According to rev-vdW-DF2 on r2SCAN+rVV10 geometries, one H atom on free-standing monolayer h-BN with a single N vacancy (the relaxed defect's two sides differ, and one is called the upper) (remark: r2SCAN+rVV10 missed the one such barrier measured; only between two bound sites, not for getting free; leaving the opening costs more; partly strain, at r2SCAN+rVV10's lattice constant) has a penetration barrier from the landing site, approaching from above of 1.90 eV and an activation energy for crossing the sheet upward from its landing site of 1.90 eV. At the PBEsol level, Zn migration by the interstitial mechanism in theta-Al2O3 (C2/m) (path: the lowest for long-range travel along one line, charge 0) (remark: not checked against measurements) shows an Em of 0.49 eV. At the HISS level, interstitial O near the interface of Al2O3 on GaN(0001) (3.2 Å into the GaN from interface 1, the Ga face, (0001), of GaN against Al2O3, bonded to 4 Ga at charge +2, bonded to 2 Ga + 1 N at charge 0, Fermi level at the VBM of GaN, against O2 molecules) (remark: one site in one model; not checked against measurements) shows a formation energy for a defect charge of 0 of 1.32 eV. At the ωB97M-V with measured sublimation enthalpies and rev-vdW-DF2's formation energy of the solid level, the reaction Ni(iPr-amd)2(g) + 2 SiH2I2(g) → NiSi2(s) + 2 CH3CH(CH3)NCHCH3(g) + 2 C2H2(g) + 2 HCN(g) + 3 H2(g) + 4 HI(g) (iPr-amd: N,N'-diisopropylacetamidinate) (remark: this method missed its lab check) shows an enthalpy of reaction at 298 K of 9.31 eV. According to r2SCAN on r2SCAN+rVV10 geometries, a surface Ta atom (bonded to H and 10 Ta, and to C and Ga of the adsorbate; 0.3 Å above the adsorbate-free surface's top heavy atom) beside the adsorbed product of the step GaMe3 → GaMe2* + Me* on bare Ta(110) (coverage 0.81 per nm²) (remark: the product may have lower forms) has a Ta Bader charge (ground state) of 0.27 e and a Q_Bader of Ta (final state, incl. core-hole charge) of -0.45 e. At the ωB97M-V/SMD//B3LYP-D4 level, the second transition state in the aqueous cleavage of the Si-Si bond of SiF3-SiH3 (a cluster model of silicon) by HF with H3O⁺ (3 further explicit waters, etchant at 1 mol/L, its parts already together, associative path; at this point: Si-Si breaks and H transfer) shows a Wiberg bond order between the central Si and the leaving Si of 0.20, an IAO charge on the central Si atom of 2.11 e and a partial charge on the leaving silicon from intrinsic atomic orbital analysis of -0.15 e. According to r2SCAN with semicore states, an In atom (bonded to 6 O at 2.13 to 2.32 Å) in In-Zn-O in the amorphous phase (In:Zn at. ratio 1:2) (defect-free, quenched sample 7) (remark: such values missed their lab check, which had only other elements; a learned potential made the glass) has a ¹¹⁵In nuclear quadrupole coupling constant (C_Q) of -164 MHz. At the HSE06 ΔSCF on r2SCAN geometries level, a Ga atom (with a share of the trapped electrons; neighbours O at 1.96, 1.98 and 2.01 Å; H at 1.76 Å; nearest metal Ga at 2.43 Å; 1.36 Å from the defect) at an O vacancy holding one H (charge -1; as H on metal; the missing O was bonded to 2 Ga and 1 Zn; nearest metals Ga at 1.4 Å, Ga at 2.1 Å, Zn at 2.6 Å, Ga at 2.9 Å and Ga at 3.1 Å) in amorphous In-Ga-Zn-O (In:Ga:Zn = 1:2:1) (remark: not checked against measurements; a learned potential made the glass; it may ionize in a larger cell; metals trap two of the electrons, and in HSE06 such forms are almost never as stable as charge +1; without the cell's charged background, about 0.2 eV higher per unit of positive charge) shows a core-electron binding energy shift ΔCEBE of Ga 2p from the Ga mean in the defect-free film of -0.57 eV.